{"formula": "OH-terminated m-HfO2(-111) (terminal OH: 2.3 nm⁻², bridging OH: 2.3 nm⁻²)", "case": "C atom (bonded to H, N and 2 C; one of 2 alike) of intact adsorbed SiH3(NiPr2), coverage 0.76 per nm²", "xc": "r²SCAN on r²SCAN+rVV10 geometries", "ground-state q_Bader(C) [e]": 0.38, "Bader charge on C in the core-hole state, including the charge of the hole [e]": -0.71, "adsorbate Bader electron gain in the core-hole state (overstates charge transfer)": 0.14}
{"formula": "α-alumina", "sg": "#167", "case": "(C_{O}–N_{O}) defect complex, charge +3, atom: C with 1 N at 1.29 Å, 1 O at 1.47 Å and 2 Al at 2.18 to 2.22 Å, part of the defect", "xc": "r2SCAN", "C Bader charge q (ground state) [e]": 0.58}
{"formula": "adsorbate-free Ir (111) facet", "case": "C atom (in CH3; bonded to 3 H, and to 2 Ir of the surface) of reacted BMe3 (split into C2H6B (on Ir) and CH3 (on Ir)), coverage 0.98 per nm²", "xc": "r²SCAN on r²SCAN+rVV10 geometries", "remark": "other products may be lower", "ground-state q_Bader(C) [e]": -0.25, "Bader charge on C in the core-hole state, including the charge of the hole [e]": -1.06, "adsorbate Bader electron gain in the core-hole state (overstates charge transfer)": 0.79}
{"formula": "Ru(0001) with a quarter monolayer of atomic oxygen adsorbed at hcp hollows in a (2×2) arrangement", "case": "C atom (in C2H6N; bonded to 3 H and N; C-N 1.47 Å) of the adsorbed product of the step Hf(NMe2)4 → Hf(NMe2)3* + NMe2*, coverage 0.99 per nm²", "xc": "r²SCAN on r²SCAN+rVV10 geometries", "remark": "the product may have lower forms", "ground-state q_Bader(C) [e]": 0.36, "Bader charge on C in the core-hole state, including the charge of the hole [e]": -0.79, "adsorbate Bader electron gain in the core-hole state (overstates charge transfer)": 0.58}
{"formula": "a-SiO2 (4.1 OH/nm²)", "case": "C atom (in a molecule with no bond to the surface; bonded to 3 H and C; 0.5 Å below the adsorbate-free surface's top heavy atom) of intact adsorbed GaEt3, coverage 0.69 per nm²", "xc": "r²SCAN on r²SCAN+rVV10 geometries", "remark": "one small patch, and a learned potential made the glass; the surface is metastable, as it has a lower form", "ground-state q_Bader(C) [e]": 0.02, "Bader charge on C in the core-hole state, including the charge of the hole [e]": -1.09, "adsorbate Bader electron gain in the core-hole state (overstates charge transfer)": 0.07}
{"formula": "Si(100)-(2×1) with the dangling bond of every dimer atom saturated by one F", "case": "C atom (in C2H6Ga; bonded to 3 H and Ga; one of 2 alike) of reacted GaMe3 (split into C2H6Ga (on Si) and CH3 (on Si)), coverage 0.85 per nm²", "xc": "r²SCAN on r²SCAN+rVV10 geometries", "remark": "other products may be lower", "ground-state q_Bader(C) [e]": -0.39, "Bader charge on C in the core-hole state, including the charge of the hole [e]": -1.24, "adsorbate Bader electron gain in the core-hole state (overstates charge transfer)": 0.30}
{"formula": "gaseous (hexafluoroacetylacetonato)(vinyltrimethylsilane)copper (Cu(hfac)(vtms))", "case": "C atom (bonded to 3 F and C; one of 2 alike), isolated molecule", "xc": "r²SCAN on r²SCAN+rVV10 geometries", "ground-state q_Bader(C) [e]": 1.86, "Bader charge on C in the core-hole state, including the charge of the hole [e]": 0.90}
{"formula": "gaseous trimethylborane (BMe3)", "case": "C atom (bonded to 3 H and B; one of 3 alike), isolated molecule", "xc": "r²SCAN on r²SCAN+rVV10 geometries", "ground-state q_Bader(C) [e]": -0.62, "Bader charge on C in the core-hole state, including the charge of the hole [e]": -1.35}
{"formula": "NH2/NH-terminated β-Si3N4(0001) with 6.0 NH2 nm⁻² and 6.0 NH nm⁻²", "case": "C atom (in C3H9AlNO; bonded to H, O and 2 C) of the adsorbed product of the step N-AlMe(OiPr)* + NH3 → N-Al(NH2)(OiPr)* + CH4 (earlier: AlMe2(OiPr) monomer binds at N-H and loses Me as CH4), coverage 0.67 per nm²", "xc": "r²SCAN on r²SCAN+rVV10 geometries", "remark": "the product may have lower forms", "ground-state q_Bader(C) [e]": 0.55, "Bader charge on C in the core-hole state, including the charge of the hole [e]": -0.54, "adsorbate Bader electron gain in the core-hole state (overstates charge transfer)": 0.12}
{"formula": "Mo(110) slab with a p(2×1) array of O adatoms in threefold-coordinated hollows (½ monolayer)", "case": "C atom (bonded to 3 F and C) of intact adsorbed CF3COOH, coverage 0.89 per nm²", "xc": "r²SCAN on r²SCAN+rVV10 geometries", "remark": "at best metastable, as a reacted form is lower", "ground-state q_Bader(C) [e]": 1.95, "Bader charge on C in the core-hole state, including the charge of the hole [e]": 0.85, "adsorbate Bader electron gain in the core-hole state (overstates charge transfer)": 0.75}
{"formula": "bare TiN(100) surface", "case": "C atom (bonded to 3 H and Ga, and to Ti of the surface) of intact adsorbed GaMe3, coverage 0.86 per nm²", "xc": "r²SCAN on r²SCAN+rVV10 geometries", "ground-state q_Bader(C) [e]": -0.50}
{"formula": "bixbyite Y2O3 exposing an adsorbate-free (111) plane", "case": "C atom (in C2H3O2; bonded to 2 O and C) of reacted acetic acid (split into C2H3O2 (on Y) and H (on O)), coverage 0.52 per nm²", "xc": "r²SCAN on r²SCAN+rVV10 geometries", "remark": "other products may be lower", "ground-state q_Bader(C) [e]": 1.64}